RbCdInI5Br (P1) by DFT (r2SCAN) → ρ 4.298 g/cc, average nearest-neighbor distance ⟨dNN⟩ 2.927 Å, a 7.478 Å, cell length b 7.484 Å, c 8.069 Å, average distance between Br and its 2 nearest neighbours 2.782 Å
In₃LaSc₂ (101) surface (P4/mmm), 10.3 Å thick film by hybrid DFT (HSE06) → mean density of states in a window of roughly ±0.2 eV centred on EF 0.513 states/eV per atom
BiGaGe₂ (I-42d), substitutional Sb on the Ge site, substituted fraction x = 1/16 by r2SCAN+SOC → mean density of states in a window of roughly ±0.4 eV centred on EF 0.196 states/eV per atom
MgO₄V₂ (I4₁/amd), substitutional Nb on the Mg site, substituted fraction x = 1/4 by DFT (PBEsol) (remark: not the ground state) → near-EF spin polarization 57.74 %, total magnetization of the cell 15.81 μB, largest on-site spin moment 1.587 μB
ZrPd2Cu (Pmmn), (100) surface, 9.1 Å film by rev-vdW-DF2 (remark: doubtful: it includes the strain energy of another functional's geometry) → surface formation energy 1.81 J/m²
MgRh₂Si (P4/mmm), substitutional Hg on the Mg site, substituted fraction x = 1/8 by HSE03 → mean density of states in a window of roughly ±0.4 eV centred on EF 0.244 states/eV per atom
CFe₂Sc₂Sn₂ (010) surface (C2/m), 5.1 Å thick film by hybrid DFT (HSE06) → work function φ 3.59 eV
GaIrMgNi (F-43m), substitutional Co on the Ni site, substituted fraction x = 1/8 by DFT (r2SCAN) → a 5.983 Å, average bond length at the dopant site (8 nearest neighbors) 2.580 Å, atomic volume change ΔΩ/Ω0 -0.261 %